Computed values

[DFT-LDA] SnHfGe2O8 (P2/m, #10) (remark: doubtful: it includes the strain energy of another functional's geometry): energy of mixing from HfSn3O8 and HfGe3O8 in the P2/m structure = 26.77 meV/atom